Computed values

ωB97X-D3(BJ) predicts that gaseous Ti(tBu)Cl3⁺ (doublet, cation of: (tert-butyl)trichlorotitanium) (remark: the ion is at best metastable) has a largest Cl-Ti-Cl angle of 111 degrees. ωB97X-D3(BJ) predicts that gaseous TiEtCl3⁻ (doublet, anion of: trichloro(ethyl)titanium) has a largest Cl-Ti-Cl angle of 117 degrees. ωB97X-D3(BJ) predicts that gaseous TiCl4(CO)⁻ (doublet, anion of: carbonyltetrachlorotitanium) has a largest Cl-Ti-Cl angle of 121 degrees. ωB97X-D3(BJ) gives gaseous TiPhCl3⁻ (doublet, anion of: trichloro(phenyl)titanium) a largest Cl-Ti-Cl angle of 116 degrees.